{"formula": "K₂GeH₂", "sg": "P-1", "case": "(02-1) facet", "xc": "r2SCAN", "surface energy [J/m²]": 0.2}
{"formula": "beta-NaFeO2-type MgSiN₂", "case": "(010) facet", "xc": "r2SCAN", "surface energy [J/m²]": 2.2}